When a Ti-for-Hf substitution complexed with an O vacancy in m-HfO2 (3-coordinate O site, mean O–Hf bond length 2.08 Å, spin-only moments 2 μB (charge 0) and 1 μB (charge -1), charge -1 in a higher-lying local minimum) is calculated with DD-r2SCAN (remark: the host also self-traps holes; such values missed their lab check), the emission width at 0 K (hole capture at charge -1) is 0.49 eV.